DFT results

formula	symmetry	functional	average volume per atom [Å3/atom]
Li3CuCl4	I-42m	PET-OMat-S (machine-learned potential)	20.5
SnCdSeTe	P4mm	HISS	28.1